Task: estimate the r2SCAN+rVV10 result for the N_O defect (4-fold site) in Hg1 O4 W1 (space group C2/c, no. 15) (1 of 16 replaced).
Answer: total magnetic moment per cell 1 Bohr magnetons and highest spin moment of any atom 0.698 Bohr magnetons

Q: What does DFT (r2SCAN) give for the neutral Mn_Zr defect in Mn1 O6 V2 Zr1 (space group R3, no. 146) (cell size N_atoms = 40)?
A: The total magnetic moment per cell is 1 Bohr magnetons and the highest spin moment of any atom is 4.288 Bohr magnetons.

Q: What does DFT (LDA) give for the Fe_Ag defect in wurtz-stannite Ag2CdGeS4 (1 of 8 replaced)?
A: The total magnetic moment per cell is 3.074 Bohr magnetons and the highest spin moment of any atom is 2.922 Bohr magnetons.

Task: estimate the LDA+U result for the Sn_Cu defect in Cu1 O3 Si1 (space group P2_1/m, no. 11) (1 of 6 replaced) (remark: not the ground state).
Answer: total magnetic moment per cell 3 Bohr magnetons and highest spin moment of any atom 0.505 Bohr magnetons

Task: estimate the DFT (r2SCAN) result for the Rh_Sn defect in S2 Sn1 (space group I4_1/amd, no. 141) (1 of 8 replaced) (remark: doubtful).
Answer: total magnetic moment per cell 0.240 Bohr magnetons and highest spin moment of any atom 0.020 Bohr magnetons

Q: What does DFT (r2SCAN) give for the Cd_Mn defect in orthorhombic perovskite LaMnO3 (1 of 8 replaced)?
A: The total magnetic moment per cell is 27 Bohr magnetons and the highest spin moment of any atom is 3.823 Bohr magnetons.

Q: What does AM05 give for the Sr_Na defect in Cr1 Li2 Na1 O4 (space group I-42m, no. 121) (1 of 4 replaced)?
A: The total magnetic moment per cell is 5 Bohr magnetons and the highest spin moment of any atom is 1.125 Bohr magnetons.

Q: What does B1WC give for the Zn_Tl defect in S3 Te1 Tl2 (space group Pnma, no. 62) (1 of 8 replaced) (remark: doubtful: the k-mesh, or the interpolation on it, may be too coarse)?
A: The total magnetic moment per cell is 0.000 Bohr magnetons and the highest spin moment of any atom is 0.000 Bohr magnetons.